Simulation summary

Crystal, Symmetry, Case, Method, Remark, Result
Al2GeMgN4, "I-42m, tetragonal", "(100) biaxial strain, ε = +1.5%", HSE06, -, calculated smallest direct gap 4.519 eV
HfCuIn, Immm, -, HSE06, -, calculated band gap 0.00 eV
Ta2NiIrPt2Zn2, C222, -, SevenNet-l3i5 (machine-learned potential), -, formation energy -0.48 eV per atom
CSbSc2, "P6_3/mmc, hexagonal", -, r2SCAN, -, density of states within about 0.2 eV of the Fermi level 0.286 states/eV per atom
AlAs3Ga3N, "Pmm2, orthorhombic", -, r2SCAN, without LO-TO splitting, highest zone-center phonon frequency 468 cm⁻¹
H4P3Ra4Sb, "R3m, rhombohedral", -, r²SCAN+rVV10, -, mean electron effective mass 0.51 electron masses
NiSbSe, Pmn21, on the lattice of CuSbSe, r²SCAN+rVV10, -, density of states within about 0.2 eV of the Fermi level 0.625 states/eV per atom
Fe6GeZn, "P4/mmm, tetragonal", "(001) biaxial strain, ε = -0.8%", r2SCAN, -, volume 12.0 Å³ per atom